Within r2SCAN, monoclinic Ag2Sc2GeO6 (C2/m, No. 12) (at 600 K) is found to have a κ_L,a of 4.6 W/m·K, a lattice thermal conductivity κ_l in the b direction of 4.1 W/m·K and a c-axis phonon thermal conductivity k_ph of 6.9 W/m·K.

Within r2SCAN, La3BeSbS7 (P63) (at 300 K) is found to have a lattice thermal conductivity κ_L of 1.2 W/m·K, a k_L (no isotope scattering) of 1.2 W/m·K, a lattice thermal conductivity κ_L for 100 nm grains of 0.91 W/m·K, a thermal diffusivity of the lattice of 0.74 mm²/s, a constant-volume heat capacity of 1.58 MJ/(m³ K) and a heat-capacity-weighted anharmonic linewidth-to-frequency ratio in percent of 2.4.